{"compound": "SiO2(101) (α-cristobalite, 4.9 single silanols/nm²)", "system": "reaction O-H* + GeCl4 → O-GeCl3* + HCl (first ligand exchange), in-plane supercell area of 1.63 nm²", "method": "HSE06-D3(BJ)//r2SCAN+rVV10", "theoretical pre-reaction bandgap of the thin slab with surface states included [eV]": 7.75, "position of the slab's highest filled level on the vacuum scale prior to the reaction step [eV]": -9.19, "E_LUMO of the slab vs. vacuum (before the step) [eV]": -1.44, "theoretical thin-slab band gap with surface states for the activated complex [eV]": 5.00, "theoretical thin-slab band gap with surface states for the product surface after any gaseous product has desorbed [eV]": 6.36, "highest occupied level of the slab relative to the vacuum level after the reaction and removal of any gaseous product [eV]": -8.98}